Calculated properties

the Si-terminated ZrSi$_2$(021) surface with one Si atom at 0.4 Å depth replaced by Hf (axes c < a < b) was studied in rev-vdW-DF2, where its height of Hf above the clean surface's top atoms equals 0.07 Å, its displacement of Hf from the lattice site equals 0.78 Å, its distance from Hf to the nearest Si equals 2.60 Å, its distance from Hf to the nearest Zr equals 2.85 Å, its Bader charge of Hf equals 0.67 e and its largest displacement of a host atom equals 0.34 Å.